| formula | system | functional | remark | result |
|---|---|---|---|---|
| Se vacancy with added NH near the interface of amorphous HfO2 on monolayer WSe2 | 1L-WSe2 side of interface 1, defect-interface separation 1.6 Å | HSE06+D3(BJ) | one site in one model; shallow levels aren't counted; the passivant doesn't stay bonded at the defect | charge state of lowest formation energy for E_F at the WSe2 monolayer VBM 0.00 e; stable defect charge at E_C − E_F = 0 in 1L WSe2 -2 e |
| non-crystalline Ga-Zn oxide of metal composition Ga:Zn = 2:1 | O atom (neighbours Ga at 1.86 Å (which has 4 O), Ga at 1.92 Å (5 O), Zn at 1.97 Å (5 O), Zn at 2.16 Å (3 O); 3.04 Å from the defect) at an O vacancy with one H 2.0 Å away (charge -1; as H on metal; the missing O was bonded to 2 Ga and 2 Zn; the metals nearest to the vacant site are Ga at 1.5 Å, Zn at 1.6 Å, Ga at 2.0 Å, Zn at 2.7 Å and Zn at 2.8 Å) | r²SCAN ΔSCF | not checked against measurements; a learned potential made the glass; metals trap two of the electrons; without the cell's charged background, about 0.2 eV higher per unit of positive charge | core-electron binding energy shift ΔCEBE of O 1s from the O mean in the defect-free film -0.19 eV |
| amorphous SiO2 with 4.1 OH/nm² | band of the Si-O stretch of O bonded to Hf and Si (one mode per cell) at the reacting site before the step O-H* + O-Hf(OH)3* → (O)2Hf(OH)2* + H2O (earlier: HfCl4 binds at O-H and loses Cl as HCl, then H2O replaces the grafted group's Cl with OH, releasing HCl (three times)), A_cell = 1.5 nm² | GGA-PBEsol | not checked against measurements; one small patch, and a learned potential made the glass; rough, from few k-points | infrared band strength per cell, summed over the two in-plane axes 490 km/mol |
| bare Nb(110) | ordered monolayer of the amine C4H11N (R-NH2 → RNH2*, R = butyl), 4.34 molecules per nm², 1 per cell | BEEF-vdW on rev-vdW-DF2 geometries | this kind of calculation missed its lab check; such changes were mostly too negative | work-function modification Δϕ due to the coating -2.44 eV |